According to DFT (r2SCAN), neutral V_Mg (site 1 of 2) in Mg2Y3 in P4/mmm (cell size N_atoms = 40) has a density of states within about 0.4 eV of the Fermi energy of 1.179 states/eV per atom.